Simulation summary

1. polar o-phase (Pca21) ZrO2 (111) film with 6 layers of metal ions and vacuum on both sides, polar axis c, with 1 × (OH⁻ added on the positive face and H⁺ added on the negative face), doped with 1 Ti for Zr per 46 Å² cell, dopants in the outermost cation layer at the polarization's positive face: one-shot HSE06 on r2SCAN+rVV10 orbitals and geometries (remark: not checked against measurements) dopant solution energy (rutile TiO2 consumed, monoclinic ZrO2 formed) 0.109 eV per Ti